{"compound": "CsCl-type MnNi", "system": "+1% uniaxial strain along [001]", "method": "DFT-r2SCAN", "net moment [μB per atom]": 2.41}